DFT results

At the HSE06 level, Be15Ge16P32Sb (No. 81) shows a magnetization M of 0.00 μB/atom.
At the r²SCAN level, a (102)-oriented intermetallic Mn3Fe surface (No. 47) shows an electron work function of 4.29 eV.
According to r²SCAN, Y17CoZr6O36 (P1) has a formation enthalpy of -3.63 eV atom⁻¹.
At the r²SCAN level, NbNiB3 (niobium nickel boride) (No. 63) shows a bulk elastic modulus of 282 GPa.
At the r²SCAN+rVV10 level, intermetallic BaPtBi2 (No. 129) shows a crystallographic density D_x of 10.02 g/cc, an energy above the convex hull of competing phases of 117 meV per atom, an atomisation energy per atom of 3.97 eV atom⁻¹ and an electronic DOS g(E_F) of 0.54 per eV per atom.
At the r²SCAN+rVV10 level, NaInO2 (sodium indium oxide) (No. 166) shows a formation enthalpy of -1.94 eV atom⁻¹.
According to PBEsol, intermetallic Zr2Ga3 (No. 43) has an average energy of a set of vacancies of 2.10 eV.
According to r²SCAN, Sr2Co2I (strontium cobalt iodide) (No. 194) has a crystallographic density D_x of 5.13 g/cc, an atomisation energy per atom of 3.33 eV atom⁻¹ and an electronic DOS g(E_F) of 0.268 per eV per atom.